Compound, Space group, System, Theory, Result
vacancy-ordered double perovskite Cs2SnBr6(1 1 1) slab, -, 6.2 Å film, DFT (PBEsol), surface energy 0.07 J/m2
tetragonal Pt2CuAl(1 0 0) slab, I4/mmm, 9.9 Å film, r2SCAN meta-GGA, surface energy 2.05 J/m2
pyrite-type PdN2, Pa-3, -, PBEsol+DMFT, largest lasting moment of a d shell in the paramagnet 0.000 μB; largest instantaneous moment of a d shell 0.927 μB
monoclinic Y3SnTe2, C2/c, "iodine atom occupying a tellurium lattice site (site 2 of 2), 1 in 12", r2SCAN+D3(BJ), substitution energy 1.12 eV